Simulation summary

GaAl3O6 (R-3), Ga(i) defect, growth conditions most conducive to defect formation; r²SCAN with HSE06 band edges; formation energy (EF = Eg/2) 3.96 eV
2-MnP4 (P-1), As on P's site, site 2i at 0.3 0.65 0.42, in the growth that favours it most; r²SCAN with HSE06 band edges (remark: further charges may be stable); formation energy (EF = Eg/2) 0.32 eV
wolframite-type scandium tantalate, Cl(O) defect, at (0.24, 0.12, 0.59), Wyckoff 4g, synthesis conditions most conducive to this defect; r²SCAN with HSE06 band edges (remark: further charges may be stable); formation energy (EF = Eg/2) 0.73 eV
Hf3O3N2 (Cmcm), N(O) defect, 4c site (0, 0.75, 0.25), most favorable growth conditions for this defect; r²SCAN with HSE06 band edges (remark: further charges may be stable); formation energy (EF = Eg/2) 0.08 eV
Tb3ONSe2 (C2/m), Se on O's site, in the growth that favours it most; r²SCAN with HSE06 band edges; formation energy (EF = Eg/2) 2.05 eV
Ba2NdSbO6 (R-3), Nd(Ba) defect, growth conditions most conducive to defect formation; r²SCAN with HSE06 band edges; formation energy (EF = Eg/2) 0.90 eV
BaAgTeF (P4/nmm), Ag on Ba's site, in the growth that favours it most; r²SCAN+rVV10 with HSE06 band edges; formation energy (EF = Eg/2) 0.31 eV
Ba2InO3F (P4/nmm), Mg on In's site, in the growth that favours it most; r²SCAN with HSE06 band edges (remark: further charges may be stable); formation energy (EF = Eg/2) -0.30 eV
Na8Ga2O7 (P21/c), Mg(Ga) defect, 4e site at (0.19, 0.72, 0.15), most favorable growth conditions for the defect; r²SCAN with HSE06 band edges (remark: further charges may be stable); formation energy (EF = Eg/2) 0.52 eV
KBH4 (potassium borohydride) (P42/nmc), B(i) defect, reservoirs: phases into which the host would decompose; r²SCAN with HSE06 band edges (remark: further charges may be stable); formation energy (EF = Eg/2) 2.60 eV
K3OI (Pm-3m), O vacancy, in the growth that favours it most; r²SCAN+rVV10 with HSE06 band edges (remark: further charges may be stable); formation energy (EF = Eg/2) 0.17 eV
BaGeTeO6 (P-6c2), La(Ba) defect, growth conditions most conducive to defect formation; r²SCAN with HSE06 band edges; formation energy (EF = Eg/2) -0.09 eV
ordered inverse spinel zinc orthotitanate, Zn(i) defect, growth conditions most conducive to defect formation; r²SCAN with HSE06 band edges (remark: further charges may be stable); formation energy (EF = Eg/2) 0.43 eV
Ag2In2Te3S (C2), Mn(In) defect, growth conditions most conducive to defect formation; r²SCAN+rVV10 with HSE06 band edges; formation energy (EF = Eg/2) 0.84 eV
K3NaTh2O6 (C2/c), Nb(Th) defect, 4e site at (0, 0.25, 0.25), most favorable growth conditions for the defect; r²SCAN with HSE06 band edges; formation energy (EF = Eg/2) 0.31 eV
brownmillerite barium indate, In(i) defect, growth conditions most conducive to defect formation; r²SCAN with HSE06 band edges (remark: further charges may be stable); formation energy (EF = Eg/2) 0.53 eV